DFT results

| Compound | System | Theory | Remark | Result |
|---|---|---|---|---|
| amorphous InGaZnO4 (a-InGaZnO4) | O atom (neighbours In at 2.10 Å (which has 5 O), In at 2.22 Å (6 O), In at 2.24 Å (5 O), In at 2.39 Å (6 O)), defect-free quenched configuration #2, spectral broadening 1 eV, measured ZnO peak used as the energy calibration standard | LAK with a full core hole on r2SCAN geometries | such values missed their lab check; a learned potential made the glass | onset energy of the oxygen K-edge NEXAFS spectrum at the 0.25 Mb level 531.61 eV; O K-edge absorption centroid position in the 528–548 eV window 537.99 eV; position of the 1st of 4 absorption peaks at the O K edge 533.2 eV; energy of the 2nd of 4 peaks in the O K-edge XANES 537.6 eV; E_peak (O K-edge absorption, peak 3 of 4) 539.7 eV; O K-edge XAS peak position (4th of 4 peaks) 546.3 eV |
| Si | Ti at an interstitial site, charge state +1, 3 unpaired electrons | r2SCAN meta-GGA | - | Ti–Si distance to the 4 nearest Si neighbors 2.47 Å; Ti–Si stretching force constant for the 4 nearest Si neighbors 5.6 eV/Å²; titanium–silicon separation for the 5th to 10th closest neighbouring silicon atoms 2.77 Å; radial spring constant between titanium and the 5th to 10th closest silicon atoms 2.5 eV/Å² |